Simulation summary

α-aluminum(III) oxide in R-3c, no. 167, Co_Al defect, charge -2, spin 1, about C3 symmetry, nucleus: Al with 6 O at 1.78 to 2.00 Å, 3.56 Å from the atom with the most spin, mean of 3 alike
functional: HSE
remark: the isotropic part lacks core polarization
principal ²⁷Al hyperfine value (smallest in size): 0.17 MHz
principal ²⁷Al hyperfine value (middle in size): 0.49 MHz
principal ²⁷Al hyperfine value (largest in size): 1.60 MHz

2H-aluminium nitride, Ga_Al–Li_Al center, charge 0, spin 1, about Cs symmetry, nucleus: Al with 4 N at 1.86 to 1.89 Å, 1.89 Å from the atom with the most spin, mean of 2 alike
functional: HSE
remark: the isotropic part lacks core polarization
principal ²⁷Al hyperfine value (smallest in size): -12.9 MHz
principal ²⁷Al hyperfine value (middle in size): -14.5 MHz
principal ²⁷Al hyperfine value (largest in size): -14.9 MHz